Simulation summary

| Formula | Space group | System | Functional | Remark | Result |
|---|---|---|---|---|---|
| Ga2Pd4YCa | P-6m2, hexagonal | Y_Ga[0], 32-atom supercell, elemental reference states | HSE06 | doubtful: it includes the strain energy of another functional's geometry | defect formation energy 0.68 eV |
| ordered In0.75Ga0.25P | I-42m, tetragonal | In_i[0], 32-atom supercell, elemental reference states | LDA | doubtful: it includes the strain energy of another functional's geometry | defect formation energy 3.07 eV |
| Ru5ZrSc4 | P4/mmm, tetragonal | - | PBEsol | - | N(E) within ~0.2 eV of E_F 0.781 states/eV per atom; G_Hill 66.89 GPa; aggregate Young's modulus Y (VRH) 176.7 GPa; elastic tensor component C11 289.2 GPa; elastic tensor component C12 105.0 GPa; elastic tensor component C13 100.6 GPa |
| (010) ordered Cd0.8Zn0.2Se0.4Te0.6 surface | Imm2, orthorhombic | film thickness 4.4 Å | HSE06 | - | ionization potential 5.88 eV |
| (010) Ga2ZnSr2 surface | C2/m, monoclinic | film thickness 4.7 Å | PBEsol | - | surface energy per unit area 0.71 J m-2 |
| Co6BSnPb | F-43m, cubic | - | r²SCAN | - | N(E) within ~0.4 eV of E_F 0.767 states/eV per atom; spin polarization ratio near the Fermi energy -58.29 %; largest on-site spin moment 1.616 μ_B; enthalpy of mixing ΔH_mix from the Fm-3m end members Co6BSn2 and Co6BPb2 13.33 meV/atom |
| Ru3NbTa | Cmcm, orthorhombic | - | r²SCAN | - | formation energy -0.24 eV/atom |
| Pd3PtCa2Si4 | P-4m2, tetragonal | - | WC | - | N(E) within ~0.4 eV of E_F 0.460 states/eV per atom |
| Pd8Au | I4/mmm | (100) surface, 16.5 Å film | PET-MAD-S 1.6 (machine-learned potential) | - | surface energy per unit area 1.76 J m-2 |
| (001) TiGdO3 surface | Pnma, orthorhombic | film thickness 10.7 Å | PBEsol | - | net magnetic moment μ 1.41 μB per atom |
| CuSc2Mg2 | I4/mmm, tetragonal | - | HSE06 | doubtful: the average over energy may be far from the value at the Fermi level itself, and can even change the other way | N(E) within ~0.4 eV of E_F 0.512 states/eV per atom |
| (11-20) BaSiF6 surface | R-3m, rhombohedral | film thickness 14.4 Å | HSE06 | - | calculated bandgap 9.25 eV |
| Ca2MnO4 | Pbam | (010) surface, 9.2 Å film | HSE06 | - | electron affinity χ 2.63 eV |
| Al2Au2MgBa | P-3m1, trigonal | La_Ba, 1 in every 9 substituted | r2SCAN+SOC | doubtful | substitutional energy -0.15 eV |
| Cu2SrSi2 | I4/mmm, tetragonal | Pt_Cu, 1 in every 10 substituted | LDA | - | N(E) within ~0.4 eV of E_F 0.359 states/eV per atom |
| (101) Mo5W4Ta surface | P4/mmm, tetragonal | film thickness 9.3 Å | EAM (force field) | - | surface energy per unit area 2.74 J m-2 |